First-principles data

rhombohedral bismuth iron oxide (#161), -2% (10-10) biaxial strain | PET-OMat-S (machine-learned potential) (remark: without LO-TO splitting) | highest Γ-point phonon frequency 639 cm-1 [experimental value: unstrained BiFeO3 (R3c): highest zone-centre phonon 598.84 cm⁻¹ (E mode, highest Raman-active mode)]
Ca3SeTe2 (P-3m1) | DFT-HSE06 | calculated VBM–CBM gap 2.34 eV
Ag2 Al5 (#12), at the lattice parameters of Co2Al5 | r2SCAN+rVV10 | average DOS within approximately ±0.2 eV of the Fermi level 0.291 states/eV per atom
Cd3SnS2Se2 (Cmmm) | DFT-HSE06 (remark: without LO-TO splitting) | highest Γ-point phonon frequency 218 cm-1
C1 Er3 In1 (#221), at the lattice parameters of Er3InO | DFT-HSE06 | net magnetic moment μ 1.81 Bohr magnetons per atom
C2 Ti3 (#164) | DFT-r2SCAN | phonon-limited in-plane resistivity ρ_ab at room temperature 33.33 μΩ-cm | c-axis electron-phonon resistivity at room temperature 94.63 μΩ-cm | λ 0.608 | electron MFP at room temperature 4.908 nm
Ga2 S1 Te1 (#186) | vdW-DF3-opt1 (remark: without LO-TO splitting) | highest Γ-point phonon frequency 303 cm-1
AuCd2InS4 (I-42m) | SCAN | calculated E_g^dir 0.397 eV
Bi1 Ca2 O6 Sb1 (#148) | MACE-MPA-0 (machine-learned potential) | volume per atom 14.5 A^3/atom
Fe3Ag3O4 (R-3m) | DFT-r2SCAN (remark: not the ground state; without LO-TO splitting) | highest Γ-point phonon frequency 629 cm-1
stannite Cu2HgSnSe4 | DFT-HSE06 | calculated VBM–CBM gap 0.31 eV [experimental value: band gap 0.17 eV (stannite, 300 K, direct)]
Hg4 Mg1 S1 Te4 (#44), uniaxially strained by -3% along [001] | DFT-PBEsol | lowest optical phonon frequency at Γ (imaginary shown as negative) 13.51 cm-1
F6 Hg1 Mg1 Na2 (#146) | QSGW | calculated VBM–CBM gap 8.52 eV
TaTi2SiC4 (P3m1) | DFT-HSE06 | lowest optical phonon frequency at Γ (imaginary shown as negative) 82.92 cm-1
CaYSi2 (Amm2) | DFT-PBEsol | lowest optical phonon frequency at Γ (imaginary shown as negative) 155.8 cm-1 | λ 0.292 | electron MFP at room temperature 6.345 nm
lutetium orthoborate (#59) | BLYP | calculated E_g^dir 3.929 eV